formula; space group; method; magnetization M [μB per atom]; experimental value
CuB2O4; I-42d; r2SCAN+rVV10; 0.1; -
body-centered cubic Ta; -; B3LYP; 0.0; -
L12 YPd3; Pm-3m; r2SCAN+D4; 0.0; -
hcp Co; P63/mmc; PBE+D3; 1.6; saturation moment per atom 1.7 μB (hcp)
zircon-type VYbO4; -; DFT (PBE); 0.2; -
TiN; -; SCAN; 0.0; -
In5RhCe; P4/mmm, tetragonal; B3LYP; 0.1; -
W18O49; P2/m; r2SCANh; 0.0; -